Simulation summary

* R-3m CuInO2(01-12) on Pbcn MgTe2O5(110): r2SCAN+rVV10 with HSE06 band edges VBM of CuInO₂ relative to MgTe₂O₅ 0.470 eV, CBM of CuInO₂ relative to MgTe₂O₅ -1.11 eV
* P63/mmc V2AlC(0001) on I41/amd YVO4(110): r2SCAN+rVV10 (remark: this method failed a lab check: work of separation) ideal work of separation (W_sep) 2.33 J/m^2
* Mg₄Nb₂O₉(0001) (P-3c1)/Na₂Te(111) (Fm-3m): r2SCAN+rVV10 ideal work of separation (W_sep) 1.30 J/m^2, shortest nearest-neighbour distance across the interface 2.40 Å, interface dipole barrier -0.208 eV
* Pb₂O₃(100) (P2₁/c)/ZnSe(110) (F-43m): r2SCAN+rVV10 ideal work of separation (W_sep) 0.686 J/m^2, shortest nearest-neighbour distance across the interface 1.96 Å, interface dipole barrier -1.37 eV
* Ca(111) (Fm-3m)/CeO₂(111) (Fm-3m): r2SCAN+rVV10 shortest nearest-neighbour distance across the interface 2.45 Å, interface dipole barrier -1.19 eV
* MgS(100) (Fm-3m)/ZnS(110) (F-43m): r2SCAN+rVV10 ideal work of separation (W_sep) 0.694 J/m^2, shortest nearest-neighbour distance across the interface 2.49 Å, interface dipole barrier -1.14 eV
* GaAs(100) (F-43m) on a KTaO₃(100) (Pm-3m) substrate, lattice match 2: r2SCAN+rVV10 with HSE06 band edges VBM of GaAs relative to KTaO₃ 3.67 eV, CBM of GaAs relative to KTaO₃ 1.55 eV
* Pd₃S(001) (Cmcm)/Ti₂AlN(0001) (P6₃/mmc), lattice match 3: r2SCAN+rVV10 ideal work of separation (W_sep) 4.45 J/m^2, shortest nearest-neighbour distance across the interface 2.42 Å, junction contact potential 0.0944 eV